[DFT-r2SCAN] tetragonal cerium disilicide [I41/amd, no. 141], substitutional aluminum on the silicon site, 1 in every 20 substituted: density of states within about 0.4 eV of the Fermi level = 2.011 states/eV per atom
[DFT-HSE06] LaNiBi [P63/mmc], In substituting for Bi, 1 in 12: density of states within about 0.4 eV of the Fermi level = 0.286 states/eV per atom
[HSE12s] cubic manganese aluminum [Pm-3m, no. 221], substitutional cobalt on the manganese site, 1 in every 16 substituted: density of states within about 0.4 eV of the Fermi level = 0.306 states/eV per atom, spin polarisation near the Fermi level = -31.67 %, net spin moment of the cell = 58.87 μB, largest spin moment on one atom = 4.226 μB
[HSEsol] Mg2InBi [Pmmn] (remark: doubtful): density of states within about 0.4 eV of the Fermi level = 0.392 states/eV per atom
[TM] L12 TiAl3 [Pm-3m], Sn substituting for Ti, 1 in 8: density of states within about 0.4 eV of the Fermi level = 0.547 states/eV per atom
[DFT-HSE06] trigonal Sr3Fe2GaO9 [P-3m1, no. 164], neutral missing iron atom, supercell size: 45 atoms: density of states within about 0.4 eV of the Fermi level = 0.115 states/eV per atom, spin polarisation near the Fermi level = -90.82 %, net spin moment of the cell = 17 μB, largest spin moment on one atom = 2.871 μB
[DFT-HSE06] MnMoP2 [P63/mmc]: density of states within about 0.4 eV of the Fermi level = 0.321 states/eV per atom, spin polarisation near the Fermi level = -41.03 %, largest spin moment on one atom = 2.767 μB
[r2SCAN+SOC] rhombohedral BaRhCu2 [R3m, no. 160], neutral missing rhodium atom, supercell size: 32 atoms (remark: doubtful: the average over energy may be far from the value at the Fermi level itself, and can even change the other way): density of states within about 0.4 eV of the Fermi level = 0.515 states/eV per atom